compound	system	functional	remark	result
α-cristobalite SiO2(101) with 4.9 single silanols per nm²	band of the Si-O stretch of OH bonded to Hf and Si (mixed with the motion of the slab's own bonds; one mode per cell) at the reacting site after the step Hf-O-H* + ZrCl4 → Hf-O-ZrCl3* + HCl (earlier: HfCl4 binds at O-H and loses Cl as HCl, then H2O replaces the grafted group's Cl with OH, releasing HCl (three times)), 1.6 nm² cell	DFT-PBEsol	not checked against measurements; the product may have lower forms; less sure, as it couples to atoms that were held; rough, from few k-points	total in-plane IR intensity per cell (both components added) 280 km/mol
clean Si(001)-2×1	band of the Si-C stretch of CH3 bonded to Si (mixed with the wag of SiH2 bonded to C and Si; one mode per cell) at the reacting site after the step SiH3CH3(g) → SiH2CH3* + H* (at the two atoms of one dimer (bare Si and bare Si)), 2.4 nm² cell	r2SCAN+rVV10	not checked against measurements; this method's intensities are noisy on Si and Ge, and weak ones by twofold or more; the product may have lower forms	absolute IR intensity A per cell (E-field perpendicular to the surface) 19 km/mol